Calculated properties

Cl-transfer step from adsorbed SiHCl2 to the W(110) surface, SiHCl2* → SiHCl* + Cl* | rev-vdW-DF2 (remark: the saddle is mainly another motion than the bond's breaking) | Si-Cl separation at the saddle point for the dissociating bond: 2.30 Å | magnitude of the imaginary vibrational wavenumber at the saddle point, slab kept rigid: 21 1/cm | total net Bader charge of the adsorbed species in the TS geometry: -0.62 e | zero-point energy correction to the forward activation energy: -0.01 eV
rutile SnO2 (space group P42/mnm, tetragonal), iron-on-tin substitution (Fe_Sn) | DD-RSH-CAM (remark: this charge state isn't settled) | nearest-neighbour Fe–O distance, charge state +2: 1.93 Å | Fe dopant offset from the lattice site at q = +2: 0.00 Å | nearest-neighbour Fe–O distance, charge state +1: 1.91 Å | Fe dopant offset from the lattice site at q = +1: 0.25 Å | nearest-neighbour Fe–O distance, charge state 0: 1.94 Å | Fe dopant offset from the lattice site at q = 0: 0.15 Å
α-cristobalite SiO2(101) with a single-silanol density of 4.9 nm⁻², band of the O-H stretch of weakly hydrogen-bonded OH bonded to Si (one mode per cell) at the reacting site before the step O-H* + Si(nPr)Cl3 → O-SiCl3* + C3H8, simulation cell of 1.6 nm² | rev-vdW-DF2 (remark: not checked against measurements) | integrated IR absorption intensity per cell, polarised along the surface normal: 17 km/mol
InGaZnO4 in the amorphous phase, O atom (neighbours In at 2.07 Å (which has 5 O), In at 2.14 Å (6 O), In at 2.17 Å (6 O)), defect-free, melt-quenched sample 8, broadened by 1 eV, energy scale aligned to the experimental peak of ZnO | r2SCAN with a full core hole (remark: such values missed their lab check; a learned potential made the glass) | O K-edge absorption onset at a cross section of 0.25 Mb: 531.22 eV | E_centroid (O K-edge XAS, 528–548 eV): 538.10 eV | O K-edge XANES peak energy (peak 1 of 2): 532.9 eV | O K-edge XAS peak position (peak 2 of 2): 537.7 eV
Pca2₁ ZrO2 with 6.25% Ce on the cation sites, (001) thin film, in-plane biaxial strain -2%, one Zr30Ce2O64 quasirandom supercell, homogeneous ferroelectric switching along the Pbcm path in which O²⁻ penetrates the cation planes | r2SCAN+rVV10 | VTS per cation: 33.15 Å3 | calculated energy band gap (at the transition state): 2.37 eV
clean Mo(110), thiophene adsorbed, supercell area of 1.12 nm² | transition-state theory on optB88-vdW//r2SCAN+rVV10 (remark: not checked against measurements) | Arrhenius activation energy for molecular desorption (250 °C): 2.46 eV | lg(k_des/s⁻¹), molecular desorption, T = 150 °C: -11.6 | lg(k_des/s⁻¹), molecular desorption, T = 250 °C: -5.9 | lg(k_des/s⁻¹), molecular desorption, T = 350 °C: -2.2 | lg(k_des/s⁻¹), molecular desorption, T = 450 °C: 0.6
a free-standing (011) film of 8 cation layers cut from polar orthorhombic (Pca21) HfO2, polar axis c, with 3 × (O added as a peroxide) on each face per 37 Å² cell | r2SCAN+rVV10 (remark: not checked against measurements; the k-mesh can miss a band edge) | depth of the bulk conduction band minimum below the vacuum level of the positive polar face: 2.84 eV | bulk-based EA of the negatively polarized surface: 4.08 eV
a-InGaZnO (In:Ga:Zn = 1:1:4), O atom (bonded to 1 In, 1 Ga and 1 Zn; to 1 In, 1 Ga and 2 Zn without the defect; 2.10 Å from the defect) at an O vacancy holding one H (charge -1; as H on metal; the missing O was bonded to 1 In, 1 Ga and 2 Zn; nearest metals Zn at 1.6 Å, In at 1.6 Å, Zn at 2.1 Å, Zn at 2.4 Å and Ga at 2.9 Å) | r2SCAN (remark: such values missed their lab check; a learned potential made the glass; it may ionize in a larger cell; metals trap two of the electrons, and in HSE06 such forms are almost never as stable as charge +1) | ¹⁷O quadrupolar coupling constant C_Q: 3.41 MHz | EFG asymmetry parameter η: 0.72
a-InGaZnO (In:Ga:Zn = 5:1:3), Ga atom (bonded to 4 O at 1.80 to 1.90 Å), quenched, defect-free, sample ID 1 | r2SCAN with semicore states (remark: such values missed their lab check; a learned potential made the glass; the sign means little, as η is near 1) | ⁷¹Ga quadrupole coupling constant (C_Q): 19.8 MHz
O-precovered Ru(0001) (θ = 0.25 ML, hcp hollows, 2×2 structure), reaction aniline → NHPh* + H* (by N-H scission, on the surface's metal atoms), in-plane cell area 1.01 nm², pressure of the gas 10 Pa | transition-state theory on optB88-vdW//r2SCAN+rVV10 (remark: r2SCAN+rVV10 missed its lab check on sticking probabilities; with estimated vibrations) | log10 k_fwd (k_fwd in s⁻¹, adsorbed reactant) at 250 °C: -0.3
reaction I2* → 2 I* on N-terminated ε-TaN(10-11) | harmonic transition-state theory on r2SCAN+rVV10//rev-vdW-DF2 (remark: the same calculation in rev-vdW-DF2 missed its lab check on barriers; no saddle, as the path falls straight to the products; a reactant or product has no intact minimum) | common logarithm of the rate constant of the back reaction in s⁻¹ per site, at 300 °C and unit coverages: -14.4
single Ti atom adsorbed on clean TiC(100) | transition-state theory on r2SCAN+rVV10 (remark: this method missed its lab check on barriers) | rate constant k_hop(25 °C) per path, easiest direction: 240000 s⁻¹ | rate constant k_hop(100 °C) per path, easiest direction: 7.6e+06 s⁻¹ | rate constant k_hop(250 °C) per path, easiest direction: 4e+08 s⁻¹ | rate constant k_hop(400 °C) per path, easiest direction: 3.6e+09 s⁻¹
a-InGaZnO (In:Ga:Zn = 1:3:6), O atom (bonded to 4 Zn at 1.97 to 2.04 Å), quenched, defect-free, sample ID 1 | r2SCAN (remark: such values missed their lab check; a learned potential made the glass) | ¹⁷O quadrupolar coupling constant C_Q: 3.73 MHz | EFG asymmetry parameter η: 0.27
Si(111) whose outermost Si atoms each hold one H, reaction Si-H* + MoO2Cl2 → Si-MoO2Cl* + HCl (ligand exchange on a hydrogen-ended surface), surface supercell of 1.15 nm² | r2SCAN+rVV10 | Mo-Si bond length of the newly formed bond in the product: 2.55 Å
gadolinium and germanium co-doped monoclinic Hf0.5Zr0.5O2 (P21/c) on 6.25% and 3.12% of cation sites respectively, with 1.56% of O sites vacant for charge compensation, cell and ions relaxed to zero stress, single Zr15Hf14Gd2GeO63 SQS cell | LDA (remark: not checked against measurements) | energy difference from the polar Pca2_1 phase, E − E(Pca2_1): -28.1 meV per formula unit
TiN (space group Fm-3m, cubic), uniaxial tension along [111] superimposed on a constant hydrostatic pressure of 8 GPa, other stress components relaxed, stress and strain relative to the hydrostatic state | r2SCAN (remark: past the first instability in r2SCAN) | separation of the titanium–nitrogen neighbours most extended by the load at 20% applied tensile strain: 2.200 Å | separation of the titanium–nitrogen neighbours most extended by the load at 22.5% applied tensile strain: 2.217 Å | separation of the titanium–nitrogen neighbours most extended by the load at 25% applied tensile strain: 2.235 Å | separation of the titanium–nitrogen neighbours most extended by the load at 27.5% applied tensile strain: 2.253 Å | separation of the titanium–nitrogen neighbours most extended by the load at 30% applied tensile strain: 2.272 Å | separation of the titanium–nitrogen neighbours most extended by the load at 32.5% applied tensile strain: 2.292 Å
surface reaction CCHCHCHC_ads → CCHCHCC_ads + H_ads on CoAl(110), Al/Co termination | harmonic transition-state theory on r2SCAN+rVV10//rev-vdW-DF2 (remark: the same calculation in rev-vdW-DF2 missed its lab check on barriers; the slab's lower magnetic state isn't used) | common logarithm of the rate constant of the back reaction in s⁻¹ per site, at 300 °C and unit coverages: -0.9
BN (space group F-43m, cubic), phosphorus-on-nitrogen substitution (P_N), charge state 0, 1×10²⁰ defects per cm³ | r2SCAN + T-matrix and Boltzmann transport (remark: this method missed its lab check) | phonon heat conductivity at a temperature of 200 K: 1050 W/mK | phonon heat conductivity at a temperature of 400 K: 389 W/mK | phonon heat conductivity at a temperature of 600 K: 294 W/mK
gaseous Si(iPr)4, name: tetraisopropylsilane | ωB97M-V//ωB97X-D3(BJ) (remark: not checked against measurements) | IP_vert: 9.12 eV | ionization energy (adiabatic): 8.17 eV
AlRu (space group Pm-3m, cubic), freestanding NW (wire axis ∥ [110], D = 0.49 nm), wire stoichiometry Al3Ru3, 6-atom 1D unit cell, alternative spin state, summed moment 0.21 μB/cell, max. local moment 0.11 μB | RPBE on rescaled r2SCAN geometries (remark: partly reconstructed from the ideal cut; functionals differ widely on its moments; its moments gain little, and may vanish with more k-points) | energy per 6-atom cell above the magnetic state with local moments of up to 0.12 μB totaling 0.2 μB: 0.004 eV
gas-phase reaction Ti(N(CH3)2)2Cl2 → TiH(N(CH3)2)Cl2 + CH3NCH2 | r2SCAN+rVV10//PBE0-D3(BJ) (remark: not checked against measurements) | enthalpy of reaction at 298 K: 234.7 kJ mol⁻¹
gas-phase reaction Ti(CH3)Cl3 → Ti(CH3)Cl2 + Cl | a collision-limit estimate on ωB97M-V//PBE0-D3(BJ) with Lindemann falloff (remark: not checked against measurements) | common logarithm of an upper bound to k in s⁻¹ at 300 °C, N2 bath gas at 100 Pa: -18.3
the gas-phase dissociation SF3Br⁻ → SF3 + Br⁻ | ωB97M-V//ωB97X-D3(BJ) (remark: not checked against measurements) | D(0 K): 0.99 eV
a-In-Ga-O (cation ratio In:Ga = 1:1), O atom (bonded to 3 Ga at 1.85 to 2.08 Å), quenched, defect-free, sample ID 1 | r2SCAN (remark: such values missed their lab check; a learned potential made the glass) | ¹⁷O quadrupolar coupling constant C_Q: 5.41 MHz | EFG asymmetry parameter η: 0.79